DFT results

With HSE06, we obtain for a Li–vacancy defect pair (Li_Ga–V_O) in beta-gallium oxide (Ga site with 4 O neighbours at a mean 1.84 Å and O site with 3 Ga neighbours at a mean 1.91 Å, magnetic moment 1 μ_B at q = +1 and 0 μ_B at q = 0) (remark: such values missed their lab check) a PL band width W(0 K) for electron capture by the +1 state of 0.61 eV.

With HSE06, we obtain for a Ti–vacancy defect pair (Ti_Hf–V_O) in monoclinic hafnium oxide (P21/c) (O site type: 4 × Hf at mean 2.20 Å, spin polarization 1 μB at q = -1 and 2 μB at q = -2) (remark: the host also self-traps holes; such values missed their lab check) a photoluminescence linewidth at 0 K for recombination of a valence-band hole with the defect in charge state -2 of 0.50 eV.

With HSE06, we obtain for a Mg–Li defect pair (Mg_Si–Li_i) in alpha-quartz silica (total magnetization (μB): 1 for q = 0, 0 for q = -1) (remark: such values missed their lab check) a PL band width W(0 K) for electron capture by the 0 state of 0.72 eV and a photoluminescence linewidth at 0 K for recombination of a valence-band hole with the defect in charge state -1 of 0.53 eV.

With DD-r²SCAN, we obtain for Nb on Al's site in alpha-Al2O3 (R-3c) (net spin 0 μB at charge +2 and 1 μB at charge +1) (remark: such values missed their lab check) a PL band width W(0 K) for electron capture by the +2 state of 0.77 eV and a photoluminescence linewidth at 0 K for recombination of a valence-band hole with the defect in charge state +1 of 0.76 eV.

Calculations on a Tc atom occupying an In lattice site (Tc_In) in bixbyite indium oxide (In site type: 6 × O at mean 2.19 Å, spin polarization 1 μB at q = +3 and 2 μB at q = +2) with DD-r²SCAN (remark: such values missed their lab check) yield a PL band width W(0 K) for electron capture by the +3 state of 0.52 eV.

With HSE06, we obtain for a Co atom occupying an Al lattice site (Co_Al) in aluminum nitride (total magnetization (μB): 5 for q = +1, 4 for q = 0) (remark: such values missed their lab check) a PL band width W(0 K) for electron capture by the +1 state of 0.53 eV.

Calculations on a S atom occupying an O lattice site (S_O) in HZO (Pc) (at an O site coordinated by 2 Hf and 1 Zr (mean distance 2.11 Å), magnetic moment 1 μB in charge state +3 and 0 μB in charge state +2, metastable configuration in charge state +2) with HSE06 (remark: one charge is never the lowest (negative U); such values missed their lab check) yield a PL band width W(0 K) for electron capture by the +3 state of 0.65 eV.

Calculations on an As–N defect pair (As_N–N_i) in gallium nitride (total magnetization (μB): 1 for q = +2, 0 for q = +1) with DD-r²SCAN (remark: it has rearranged away from the named sites; one charge is never the lowest (negative U); the pair isn't bound at some charges; such values missed their lab check) yield a PL band width W(0 K) for electron capture by the +2 state of 0.42 eV and a photoluminescence linewidth at 0 K for recombination of a valence-band hole with the defect in charge state +1 of 0.39 eV.